## HgBe4Te5 (space group I-4)
LAK results
theoretical band gap: 2.2 eV

## HfZr2TiSi8 (space group Cm)
GGA-PBE results
density of states within about 0.4 eV of the Fermi level: 0.267 states/eV per atom